DFT results

crystal  symmetry  case  method  remark  result
4H-silicon carbide  -  Si vacancy neighboring a vanadium-for-Si substitution, 4H, charge -2, S = 1/2, hexagonal and quasi-cubic Si sites, approx. C1 symmetry  PBEsol on HSE06 geometries  the ground state is unsure  sum of C atomic spin populations 0.94 electrons; sum of Si atomic spin populations 0.07 electrons; sum of V atomic spin populations -0.01 electrons
diamond (carbon)  -  substitutional vanadium, spin-1/2 center with net charge 0 and nearly D_2d geometry  PBEsol on HSE06 geometries  not a gapped ground state in this method  sum of C atomic spin populations 0.16 electrons; sum of V atomic spin populations 0.84 electrons
alpha-quartz silica  P3₂21  (Cuᵢ–C_O) defect complex, +2 charge state, S = 1/2, symmetry close to C1  r²SCAN on HSE06 geometries  may be spin-contaminated  sum of C atomic spin populations 1.00 electrons; sum of Cu atomic spin populations -0.12 electrons; sum of O atomic spin populations 0.10 electrons; sum of Si atomic spin populations 0.02 electrons
monoclinic HfO2  P21/c  C on O's site next to S on O's site, charge -1, spin 1/2, on the O site with 4 Hf at a mean 2.20 Å and the O site with 3 Hf at a mean 2.08 Å, about C1 symmetry  HSE06 hybrid DFT  this charge is never the stable one  sum of C atomic spin populations 0.50 electrons; sum of Hf atomic spin populations 0.19 electrons; sum of O atomic spin populations 0.10 electrons; sum of S atomic spin populations 0.21 electrons
β-silicon nitride  P6₃/m  (Hf_Si–C_Si) defect complex, -3 charge state, S = 1/2, symmetry close to C1  PBEsol on HSE06 geometries  -  sum of C atomic spin populations 0.44 electrons; sum of Hf atomic spin populations 0.08 electrons; sum of N atomic spin populations 0.34 electrons; sum of Si atomic spin populations 0.14 electrons
monoclinic ZrO2  P21/c  C on O's site next to Ga on Zr's site, charge +2, spin 1/2, on the O site with 3 Zr at a mean 2.09 Å, about C1 symmetry  r²SCAN on HSE06 geometries  -  sum of C atomic spin populations 0.47 electrons; sum of Ga atomic spin populations 0.03 electrons; sum of O atomic spin populations 0.29 electrons; sum of Zr atomic spin populations 0.20 electrons
β-gallium oxide  -  (Ti_Ga–C_O) defect complex, spin-1/2 complex with net charge 0 and nearly Cs symmetry, on the gallium and oxygen sites with 6 O and 3 Ga neighbors at mean distances of 2.00 and 1.87 Å respectively  r²SCAN on HSE06 geometries  this charge is never the stable one  sum of C atomic spin populations 0.69 electrons; sum of Ga atomic spin populations 0.01 electrons; sum of O atomic spin populations 0.18 electrons; sum of Ti atomic spin populations 0.12 electrons